First-principles data

Zn3Sb2 (space group C2/m) by r²SCAN+rVV10 => formation energy 0.0 eV/atom; vs measured: Zn3Sb2 (phase not stated): formation enthalpy -30.5 kJ/mol (298 K)
BaBeTh2N4 (space group Cmcm) by r2SCAN => formation energy -1.5 eV/atom
Hf5MnSb2 (space group I4/mcm) by r2SCAN => formation energy -0.5 eV/atom
KLiBe2Cl6 (space group R-3) by r²SCAN+rVV10 => formation energy -1.9 eV/atom
NaTl2HoI6 (space group R3) by r²SCAN+rVV10 => formation energy -1.2 eV/atom
Sr4Rh3O10 (space group I4/mmm) by r2SCAN => formation energy -2.0 eV/atom
TaPt5 (space group Cmmm) by r2SCAN => formation energy -0.6 eV/atom
CaPd2Ge (space group Pnma) by r2SCAN => formation energy -0.8 eV/atom
Ba2MgAg3Sn4 (space group P-4m2) by r2SCAN => formation energy -0.5 eV/atom
C8H8F4I2N2 (space group P21/c) by r²SCAN+rVV10 => formation energy -0.4 eV/atom
Ta2FeRu (space group Fm-3m) by r2SCAN => formation energy -0.2 eV/atom
Ca4AuGa (space group C2/c) by r2SCAN => formation energy -0.5 eV/atom
Sr2Cu2Au (space group C2/m) by r2SCAN => formation energy -0.3 eV/atom
BaSrAg2Sb2 (space group P-3m1) by r²SCAN+rVV10 => formation energy -0.9 eV/atom
SrTiSi2O7 (space group Cmcm) by r2SCAN => formation energy -3.2 eV/atom
Li2Nb3Cl9 (space group C2/m) by r2SCAN => formation energy -1.7 eV/atom
Nb2VFe3 (space group R-3m) by r2SCAN => formation energy -0.1 eV/atom
Na2PbVCl6 (space group R3) by r²SCAN+U+rVV10 => formation energy -1.7 eV/atom
Ca2TaWO6 (space group P21/m) by r²SCAN+U => formation energy -3.0 eV/atom
CsKSiO3 (space group P-1) by r2SCAN => formation energy -2.5 eV/atom
Sc3SbO7 (space group Cmcm) by r2SCAN => formation energy -3.1 eV/atom
La2In8Al (space group P4/mmm) by r2SCAN => formation energy -0.4 eV/atom
ScFeAl (space group Imma) by r2SCAN => formation energy -0.4 eV/atom
RaY2CoO5 (space group Immm) by r²SCAN+U => formation energy -3.1 eV/atom